## MgScS2 (R-3m), (11-20) surface, 5.4 Å film
mBEEF results
computed band gap: 0.00 eV

## PtRh2 (Pnma), neutral vacancy on the platinum sublattice (V_Pt), 24-atom simulation cell, Rh-rich chemical potentials
DFT-PBEsol results
formation energy: 1.98 eV

## RuHf2Si2 (P4/mbm), neutral vacancy on the hafnium sublattice (V_Hf), 30-atom cell, μi = μi(pure element)
DFT (r2SCAN) results
formation energy: 3.92 eV

## (110) Sc2AsSb surface (P4/mmm), 14.0 Å thick film
DFT (r2SCAN) results
density of states within about 0.2 eV of the Fermi level: 0.076 states/eV per atom

## CoMoTi2 (P4/mmm)
DFT (LDA) results
net magnetic moment: 0.00 μB per atom

## PdPt4Zr (Cmcm)
DFT (LDA) results
remark: doubtful: it includes the strain energy of another functional's geometry
formation energy: -0.71 eV per atom

## RhLiK2H6 (Fm-3m)
DFT (r2SCAN) results
mean electron effective mass: 0.62 electron masses

## Mo3Nb (Immm)
DFT-PBEsol results
density of states within about 0.4 eV of the Fermi level: 0.529 states/eV per atom

## (100) InSrBa2 surface (I-4), 14.1 Å thick film
DFT-PBEsol results
surface energy: 0.40 J/m²

## ScTaO4 (P2/m), neutral Sc vacancy, 24-atom cell
DFT (LDA) results
net spin moment of the cell: 3 μB
largest spin moment on one atom: 0.376 μB

## NiAl3 (Pmmm), Zn substituting for Al (next to 10 Al and 2 Ni), 1 in 24
DFT (r2SCAN) results
lattice constant a: 2.772 Å
lattice constant b: 3.603 Å
lattice constant c: 5.477 Å
mean distance from the doped site to its 12 nearest neighbours: 2.713 Å
change in volume per atom: -0.674 %

## TeSO4 (Ima2)
hybrid DFT (HSE06) results
computed smallest direct gap: 4.720 eV